{"formula": "TiW", "sg": "Fd-3m", "xc": "r2SCAN", "total magnetic moment per atom [Bohr magnetons per atom]": 0.4}
{"formula": "V8Ga", "sg": "I4/mmm", "xc": "r2SCAN", "total magnetic moment per atom [Bohr magnetons per atom]": 0.0}
{"formula": "LaIr2Zn2", "sg": "I4/mmm", "xc": "r2SCAN", "total magnetic moment per atom [Bohr magnetons per atom]": 0.0}
{"formula": "Ag2V2O7", "sg": "P-1", "xc": "r²SCAN+U", "total magnetic moment per atom [Bohr magnetons per atom]": 0.0}
{"formula": "antifluorite magnesium silicide", "xc": "rev-vdW-DF2", "total magnetic moment per atom [Bohr magnetons per atom]": 0.0}
{"formula": "SrCu2Ga", "sg": "Fm-3m", "xc": "r2SCAN", "total magnetic moment per atom [Bohr magnetons per atom]": 0.0}
{"formula": "Ca4Fe9O17", "sg": "P1", "xc": "r²SCAN+U+rVV10", "total magnetic moment per atom [Bohr magnetons per atom]": 0.5}
{"formula": "rubidium hexachlorotechnetate(IV)", "sg": "Fm-3m", "xc": "r²SCAN+rVV10", "total magnetic moment per atom [Bohr magnetons per atom]": 0.0}